DFT-PBEsol run on Nb3Fe3C (niobium iron carbide) [No. 227] (remark: the magnetic order is undecided) finished: largest local moment = 0.30 μB, μ0M = 0.07 T, magnitude of the spin polarization at the Fermi level = 32 %, energy of the lowest non-ferromagnetic order relative to the ferromagnetic state = 1 meV per magnetic atom
DFT-HSE06 run on K21Sm5Th3Sb16 (potassium samarium thorium antimonide) [No. 146] (remark: 4f levels left out) finished: calculated direct gap Eg^dir = 1.81 eV, calculated band gap with SOC = 1.66 eV
DFT-r2SCAN run on InZr3N5 (indium zirconium nitride) [No. 63] finished: V/N = 12 A^3/atom
DFT-r2SCAN run on Cr3NiGe4 (chromium nickel germanide) [No. 146] finished: D_calc = 7.52 g cm⁻³, decomposition energy (negative if stable) = 115 meV per atom, cohesive energy per atom = 3.80 eV/atom, density of states at the Fermi energy = 0.37 per eV per atom